DFT results

PBEsol run on BiO6Tb3 (space group #206) finished: f-electron excitation energy to the unoccupied bands in the Hubbard-I approximation = 3.8 eV